{"compound": "α-quartz SiO2", "space_group": "#154", "system": "Va_O–Sn_Si pair, charge -1, spin 1/2, about C1 symmetry, nucleus: O with 1 Si at 1.58 Å and 1 Sn at 2.02 Å, 2.02 Å from the atom with the most spin", "method": "hybrid DFT (HSE06)", "¹⁷O principal hyperfine coupling constant (smallest in magnitude) [MHz]": -23.6, "intermediate-magnitude principal value of the ¹⁷O hyperfine tensor [MHz]": -24.4, "largest-magnitude principal value of the ¹⁷O hyperfine tensor [MHz]": -36.9, "core-polarization contribution to the ¹⁷O isotropic hyperfine coupling constant [MHz]": 2.56}